Simulation summary

Q: What does ωB97X-D3(BJ) give for gaseous Zr(SiMe3)Cl3⁺ (doublet, cation of: trichloro(trimethylsilyl)zirconium)?
A: The ZPE is 3.123 eV.

Task: estimate the ωB97X-D3(BJ) result for gaseous MoBr(CO)⁺ (quintet, cation of: bromo(carbonyl)molybdenum).
Answer: ZPE 0.226 eV

Q: What does ωB97X-D3(BJ) give for gaseous Si(SH)4⁻ (doublet, anion of: tetrakis(sulfanyl)silane)?
A: The ZPE is 1.058 eV.

Task: estimate the ωB97X-D3(BJ) result for gaseous B2H6 (name: diborane).
Answer: ZPE 1.725 eV, minimum harmonic frequency ω_min 354 1/cm and harmonic wavenumber of the highest-frequency mode 2725 1/cm

Task: estimate the ωB97X-D3(BJ) result for gaseous GeF(OH)2 (name: fluorodihydroxogermanium).
Answer: ZPE 0.789 eV, minimum harmonic frequency ω_min 69 1/cm and harmonic wavenumber of the highest-frequency mode 3884 1/cm

Q: What does ωB97X-D3(BJ) give for gaseous SiH3(dmp) (name: (3-dimethylaminopropyl)silane)?
A: The ZPE is 5.313 eV.

Task: estimate the ωB97X-D3(BJ) result for gaseous MgBr2 (name: magnesium dibromide).
Answer: ZPE 0.058 eV

Task: estimate the ωB97X-D3(BJ) result for gaseous BCl3(AsH3) (name: (arsine)trichloroboron).
Answer: ZPE 0.905 eV, minimum harmonic frequency ω_min 109 1/cm and harmonic wavenumber of the highest-frequency mode 2377 1/cm

Q: What does ωB97X-D3(BJ) give for gaseous Si(NiPr2)⁻ (triplet, anion of: (diisopropylamido)silicon) (remark: a ground state's spin is unsure; more diffuse functions might bind the anion more)?
A: The ZPE is 5.292 eV.

Q: What does ωB97X-D3(BJ) give for gaseous GeMe3(NEt2) (name: (diethylamino)trimethylgermane)?
A: The ZPE is 6.811 eV.

Task: estimate the ωB97X-D3(BJ) result for gaseous GeMe(OMe)⁺ (doublet, cation of: methoxo(methyl)germanium).
Answer: ZPE 2.122 eV

Task: estimate the ωB97X-D3(BJ) result for gaseous ZnH(OH)⁺ (doublet, cation of: hydrido(hydroxo)zinc).
Answer: ZPE 0.451 eV